First-principles data

compound	symmetry	system	theory	remark	solute–vacancy binding energy (positive = attractive) [eV]
RuTi	No. 221	Ni diffusing by the vacancy mechanism, on Ti's site, paired with a vacancy of Ti	optB86b-vdW on r2SCAN geometries	not checked against measurements	-0.27